Task: estimate the LDA on r2SCAN+rVV10 geometries result for a self-supporting (110)-cut sheet of tetragonal anatase (I41/amd) TiO₂ made up of 10 layers of cations (bare) (remark: not checked against measurements; these methods wrongly put other TiO2 phases below rutile).
Answer: energy relative to the bulk rutile (P42/mnm) phase 414.7 meV per cation and energy of the crystal that it was cut from relative to the bulk rutile (P42/mnm) phase -35.8 meV per cation